SiO2 on the polar planes of SiC (4H polytype, model 4), Si atom (bonded to 3 C at 1.84 to 1.87 Å and 1 O at 1.85 Å; bonded to the added O; 3.3 Å into the 4H-SiC from the interface at the Si face (0001) of 4H-SiC) at a regular C-C bond with added O (charge +2; 0.9 Å into the 4H-SiC from the interface at the Si face (0001) of 4H-SiC) in a stack | PBEsol ΔSCF on HSE06 geometries (remark: atoms' shifts narrowly missed their lab check; one small model of the interface; atoms move off their sites; the passivant doesn't stay bonded at the defect; a bond of the stack has broken; the named bond stays whole, and another breaks; the frozen core made Si's shifts 12% too large in test molecules) | ΔE_B(Si 2p) relative to the same atom in the defect-free system 1.78 eV | initial-state contribution to the Si 2p core-level shift relative to the same atom without the defect 1.73 eV | final-state (screening) contribution to the Si 2p binding energy shift relative to the same atom in the defect-free structure 0.05 eV
baddeleyite (zirconia), Au replacing Zr (Au(Zr)), net spin 1 μB at charge -2 and 0 μB at charge -3, in a metastable form at charge -2 | r²SCAN (remark: it has rearranged away from the named sites; one vibration describes it poorly; such barriers missed their lab check, and real ones can be far lower) | classical electron capture barrier at charge -2 from the configuration coordinate diagram 0.12 eV | ΔE_b for e⁻ capture (Marcus), initial charge state -2 0.04 eV
MeOH adsorbed on bare GaSb(110), coverage 0.63 per nm², intact | HSE06-D3//r2SCAN+rVV10 (remark: the same calculation in r2SCAN+rVV10 missed its lab check) | adsorption energy, negative when adsorption is favourable -0.89 eV
Al3Sc (scandium trialuminide) in Pm-3m, no. 221, isolated 1.3 nm thick (110) slab, 9 atomic layers, both faces Al-terminated, with 4.2 H atoms/nm² adsorbed in an ordered layer on the top face | RPBE on rescaled r2SCAN geometries | DOS(E_F) normalised by the number of atoms in the conductor 0.436 states/(eV atom)
GaN (gallium nitride) in P63mc, no. 186, S_N at an a-type edge threading dislocation, Burgers vector 1/3⟨11-20⟩, line along [0001], glide plane (1-100), core structure: 8 ring, one defect per 10.4 Å of line | r²SCAN (remark: not checked against measurements) | charge transition level ε(+1/0) at the dislocation core, relative to the bulk VBM 1.47 eV | charge transition level ε(0/-1) at the dislocation core, relative to the bulk VBM 1.60 eV
one V atom on free-standing monolayer 1H-WSe2 with two neighbouring empty Se columns, where it lands | r2SCAN+rVV10 (remark: this method missed its lab check) | distance from the sheet's mid-plane 1.53 Å
a-In–Ga–Zn–O with cation ratio In:Ga:Zn = 1:4:1, O atom (bonded to 3 Ga; 2.66 Å from the defect) at an O vacancy (charge 0; the missing O was bonded to 3 Ga; nearest metals Ga at 1.4 Å, Ga at 1.7 Å, Ga at 2.0 Å, Ga at 3.3 Å and Ga at 3.7 Å) | r²SCAN (remark: not checked against measurements; a learned potential made the glass; includes a lasting rearrangement of the glass; with the core hole its sign may differ) | ΔE_B(O 1s, initial state) with respect to the pristine-film O average 0.41 eV | O 1s binding energy shift in the initial-state approximation, relative to the same atom without the defect 0.76 eV
a-In–Ga–Zn–O with cation ratio In:Ga:Zn = 1:1:2, O atom (bonded to 3 In and 1 Zn; 3.52 Å from the defect) at an O vacancy holding two H (charge +2; as one H on metal and a hydroxyl; the missing O was bonded to 1 In, 1 Ga and 2 Zn; nearest metals Zn at 2.0 Å, Zn at 2.0 Å, In at 2.2 Å, Ga at 2.4 Å and Zn at 3.4 Å) | r²SCAN (remark: such values missed their lab check; a learned potential made the glass) | nuclear quadrupole coupling constant C_Q of ¹⁷O -1.73 MHz | EFG asymmetry parameter η 0.20
polar orthorhombic (Pca21) HfO2 with Ba on 3.12% of the cation sites and Nb on 6.25% of the cation sites, stress-free, one quasi-random Hf29Nb2BaO64 cell, uniform polarization reversal with oxygen crossing the cation planes, through Pbcm | r2SCAN+rVV10 | average anion displacement relative to the cations 0.688 Å | effective anion charge averaged over the switching path -2.04 e
bare Cu2O(111), reaction TiCl4 → TiCl3* + Cl* (dissociative adsorption), 1.24 nm² cell | r2SCAN+rVV10 (remark: not checked against measurements; includes a rearrangement of the surface; other bonds change too) | adsorption energy prior to reaction (negative values indicate binding) -3.10 eV
(110) face of bare tantalum, ordered monolayer of the alcohol C10H5F17O (R-OH → RO* + ½ H2, R = 1H,1H,2H,2H-perfluorodecyl), 3.72 molecules per nm², 2 per cell | rev-vdW-DF2 (remark: this kind of calculation missed its lab check; such tilts were far too large) | mean tilt angle θ of the tails relative to the surface normal 26.5 deg
Si-substituted wurtzite Zn0.67Mg0.33O (cation-site fraction 2.08%) with compensating cation vacancies (cation-site fraction 2.08%), stress-free, one quasi-random Zn30Mg16SiO48 cell, single domain | r²SCAN (remark: not checked against measurements) | elastic tensor component C11 188 GPa | elastic tensor component C12 106 GPa | elastic tensor component C13 96 GPa | elastic tensor component C33 181 GPa | elastic tensor component C44 42 GPa
reactant complex of the gas-phase reaction Ru(cymene) + C6H5OH → RuH(OC6H5)(cymene), triplet; second reactant: a molecular model of a phenolic hydroxyl; surface modeled: an oxidised carbon mask, or a resist; cymene: p-cymene | ωB97X-D3(BJ) | Ru-C distance (shortest additional bond between the two reactants) 2.15 Å | Ru-C Mayer bond order (shortest additional bond between the two reactants) 0.44 | Ru-C distance (longest additional bond between the two reactants) 2.26 Å | Ru-C Mayer bond order (longest additional bond between the two reactants) 0.52 | sum of Hirshfeld atomic charges Σq over the fragment from reactant 1 0.17 e | excess of spin-up over spin-down electrons on the first reactant's atoms 1.28
α-cristobalite SiO2(101) slab bearing 4.9 single silanols (≡Si-OH) per square nanometer of surface, band of the symmetric C-H stretch of CH3 bonded to Al (2 modes per cell) at the reacting site after the step O-SiMe3* + AlMe3 → O-AlMe2* + SiMe4 (earlier: SiMe3(NMe2) binds at O-H and loses NMe2 as HNMe2), 1.6 nm² cell | r2SCAN+rVV10 (remark: not checked against measurements; the product may have lower forms) | I_IR per cell (E ⊥ surface) 0.5 km/mol
MgZnO2 in space group Pmc2₁ doped to 1.3×10²¹ cm⁻³ with Ta on the Mg sublattice (6.25% of sites), ordered alloy, periodic array of neutral dopants, at the undoped r2SCAN lattice, site symmetry 1, no spin-orbit coupling | LAK on r2SCAN geometries (remark: not checked against measurements; another form is close in energy, and other methods may prefer it) | penetration of the Fermi level into the conduction band of the impurity-free host with as many electrons in a uniform positive background 1.086 eV
W (tungsten) in Im-3m, no. 229, ordered alloy formed by replacing 1 out of every 16 W atoms with Si, neutral W15Si cell of symmetry Pm-3m, in tension along [100], other stresses relaxed | r²SCAN | strain energy at 1% tensile strain 1.9 meV/atom | strain energy at 2.5% tensile strain 11.3 meV/atom | strain energy at 5% tensile strain 42.2 meV/atom | strain energy at 7.5% tensile strain 87.7 meV/atom | strain energy at 10% tensile strain 142.2 meV/atom | strain energy at 12.5% tensile strain 200.5 meV/atom
a-In-Ga-O (cation ratio In:Ga = 1:2), O atom (bonded to 2 In and 2 Ga at 1.88 to 2.27 Å), defect-free, quenched sample 4 | LAK on r2SCAN geometries (remark: such values missed their lab check; a learned potential made the glass) | nuclear quadrupole coupling constant C_Q of ¹⁷O 1.76 MHz
the gas-phase protolysis Rh(EtCp)(CO)2 + CH3SH → Rh(CH3S)(CO)2 + EtCpH, EtCpH: 1-ethylcyclopentadiene | transition-state theory with Eckart tunneling on r2SCAN-D4//ωB97X-D3(BJ) (remark: the same calculation in ωB97M-V missed its lab check on rates; part of the path wasn't followed, so the barrier may be higher) | log10(k_∞/cm³ molecule⁻¹ s⁻¹) at 100 °C -23.2 | log10(k_∞/cm³ molecule⁻¹ s⁻¹) at 200 °C -20.6 | log10(k_∞/cm³ molecule⁻¹ s⁻¹) at 300 °C -19.4 | log10(k_∞/cm³ molecule⁻¹ s⁻¹) at 400 °C -18.7
bixbyite indium oxide, Ru replacing In (Ru(In)), on the In site with 6 O neighbours at a mean 2.18 Å, net spin 3 μB at charge +2 and 2 μB at charge +1 | HISS (remark: from an extrapolated curve; such barriers missed their lab check, and real ones can be far lower) | classical electron capture barrier at charge +2 from the configuration coordinate diagram 0.48 eV
bare cubic TaN(100), distorted, surface Ta atom (bonded to 4 N, and to C of the adsorbate; 0.7 Å below the adsorbate-free surface's top heavy atom; one of 2 alike) beside reacted CF2 (split into C (on N and Ta) and 2 × F (on Ta)), coverage 0.65 per nm² | RPBE ΔSCF on r2SCAN+rVV10 geometries (remark: its lab check passed, but had no case like this; the thin slab distorts; the surface is metastable, as it has a lower form; the slab is probably too thin, so it may be 0.4 eV off; other products may be lower) | Ta 4f7/2 BE shift from the substrate signal -0.43 eV
m-hafnium oxide, complex of Sn replacing Hf and the Li interstitial (Sn(Hf)–Li(i)), net spin 0 μB at charge +1 and 1 μB at charge 0 | DD-r2SCAN (remark: one charge is never the lowest (negative U); such values missed their lab check) | lattice relaxation energy in charge state +1, starting from the relaxed structure of charge state 0 1.51 eV | Huang-Rhys parameter for charge state +1, from the relaxed geometry of charge state 0 30 | effective vibrational quantum ħΩ at charge +1 along the generalized coordinate Q between charge states +1 and 0 46 meV | effective vibrational quantum ħΩ at charge 0 along the generalized coordinate Q between charge states +1 and 0 40 meV
Ge dangling bond (backed by two Ge and one Si) with added OH near the interface of SiO2 on relaxed Si0.25Ge0.75(001), 0.5 Å into the Si0.25Ge0.75 from interface 2 | r²SCAN (remark: one site in one model; one charge is only metastable; a lower structure may be missing; the passivant doesn't stay bonded at the defect; the defect moves or rebonds away from this site; its rebonding leaves an atom further out short of a bond; its depth differs with its charge; the same calculation in HSE06 missed its lab check) | ε(0/-1) − E_VBM, Si0.25Ge0.75 1.05 eV
a-Ga-Zn-O (cation ratio Ga:Zn = 1:5), H atom (neighbours Zn at 1.68 Å (which has 3 O), Zn at 1.68 Å (3 O); nearest O at 2.83 and 2.91 Å) at an O vacancy holding one H (charge 0; as H on metal; the missing O was bonded to 4 Zn; nearest metals Zn at 2.0 Å, Zn at 2.0 Å, Zn at 2.1 Å, Zn at 2.3 Å and Zn at 3.5 Å) | r²SCAN (remark: a learned potential made the glass; it may ionize in a larger cell; this form is never the stable one in HSE06) | s-like net spin within the atom's PAW radius 0.017 electrons
N vacancy near the interface of SiO2 on the polar faces of Al0.25Ga0.75N, 3.2 Å into the Al0.25Ga0.75N from interface 2, the N face, (000-1), of Al0.25Ga0.75N against SiO2, at a site bonded to 2 Al + 2 Ga | HSE (remark: one site in one model) | total spin moment in charge state +3 0.00 μB | smallest Al-Ga spacing across the vacancy for defect charge +3 3.70 Å
a-In-Zn-O (cation ratio In:Zn = 1:5), In atom (bonded to 5 O; 3.17 Å from the defect) at interstitial H (charge -1; as a hydroxyl; nearest metals Zn at 2.4 Å, Zn at 2.5 Å, Zn at 2.7 Å, Zn at 2.8 Å and In at 2.8 Å) | r²SCAN (remark: not checked against measurements; a learned potential made the glass; it may ionize in a larger cell; metals trap two of the electrons, and in HSE06 such forms are almost never as stable as charge +1; includes a lasting rearrangement of the glass; without the cell's charged background, about 0.2 eV higher per unit of positive charge; with the core hole its sign may differ) | ΔE_B(In 1s, initial state) with respect to the pristine-film In average 0.04 eV | In 1s binding energy shift in the initial-state approximation, relative to the same atom without the defect 0.12 eV
low-density amorphous InGaZnO4 (5.53 g/cm³), Ga atom (bonded to 4 O; 3.00 Å from the defect) at an O vacancy with one H 2.7 Å away (charge -1; as H on metal; the missing O was bonded to 2 In and 1 Zn; the metals nearest to the vacant site are Zn at 1.7 Å, In at 1.7 Å, In at 2.3 Å, Zn at 3.2 Å and In at 3.3 Å) | r²SCAN (remark: not checked against measurements; a learned potential made the glass; metals trap two of the electrons, and in HSE06 such forms are almost never as stable as charge +1; without the cell's charged background, about 0.2 eV higher per unit of positive charge; with the core hole its sign may differ) | ΔE_B(Ga 1s, initial state) with respect to the pristine-film Ga average -0.01 eV | Ga 1s binding energy shift in the initial-state approximation, relative to the same atom without the defect -0.01 eV
clean Si-Co-Si trilayer-terminated CoSi2(111), Cl atom (bonded to Ta, and to Si of the surface; one of 2 alike) of intact adsorbed TaCl5, coverage 0.91 per nm² | RPBE ΔSCF on r2SCAN+rVV10 geometries (remark: not checked against measurements; at best metastable, as a reacted form is lower) | ΔE_B(Cl 2p3/2) + Φ(adsorbate-free surface), relative to the average over 5 Cl bonded to Ta in gaseous TaCl5 -1.85 eV
adsorbed molybdenum cluster of 5 atoms on clean α-MoO3(010), lowest form found, unreacted with the surface | rev-vdW-DF2 (remark: the same calculation in r2SCAN+rVV10 missed its lab check; an atom lies within the surface; includes a change of depth between the clusters; a larger cell may hold a lower, longer shape) | fragmentation energy into adsorbed clusters of 3 and 2 atoms -0.65 eV
(100)-oriented Si0.5Ge0.5 with a 2×1 surface whose dimer atoms each carry one Cl, etch step (*Ge)GeCl3 + H(g) → *Ge• + GeHCl3(g) (H• breaking the last Ge-Ge back bond; once the site has reacted with 2 Cl2), at a site with one Ge that starts bonded to Cl at 2.17, Cl at 2.17, Cl at 2.19 and Ge at 2.57 Å, whose 2.57 Å bond breaks, 1.22 nm² cell | RPBE//r2SCAN+rVV10 (remark: not checked against measurements; includes the strain of a crowded layer; may include the relief of strain in an etched pit; one random arrangement of the alloy) | net energy change from isolated reactants to isolated products -4.59 eV | relative energy of the adsorbed product state (separated reactants = 0) -4.41 eV | desorption energy E_des of the volatile product -0.18 eV
bixbyite yttrium oxide, complex of Ge replacing Y and an Y vacancy (Ge(Y)–V(Y)), charge -1, spin 1/2, on the Y site with 6 O at a mean 2.28 Å and the Y site with 6 O at a mean 2.28 Å, about C1 symmetry, nucleus: O with 2 Y at 2.21 to 2.22 Å, with the most spin | DD-PBE0 on HSE06 geometries (remark: this charge is never the stable one) | ¹⁷O A_iso -38.0 MHz | uniaxial hyperfine constant b of the oxygen-17 nucleus (A∥ = a + 2b) -129 MHz | ¹⁷O C_Q -16.3 MHz | N↑ − N↓ in the atom's Voronoi cell 0.906 electrons
TiSi (titanium monosilicide) in Pnma, no. 62, vacancy-mediated In diffusion, on Si's site, paired with a vacancy of Si, axes b < c < a | r²SCAN (remark: this method missed its lab check) | Q at fixed vacancy concentration 3.06 eV
a-In-Ga-O (cation ratio In:Ga = 1:1), O atom (bonded to 2 In and 1 Ga; 3.08 Å from the defect) at an O vacancy holding one H (charge -1; as H on metal; the missing O was bonded to 1 In and 2 Ga; nearest metals Ga at 1.6 Å, Ga at 1.6 Å, In at 2.3 Å, In at 3.4 Å and Ga at 3.6 Å) | r²SCAN (remark: such values missed their lab check; a learned potential made the glass; metals trap two of the electrons, and in HSE06 such forms are almost never as stable as charge +1) | nuclear quadrupole coupling constant C_Q of ¹⁷O 5.15 MHz | EFG asymmetry parameter η 0.58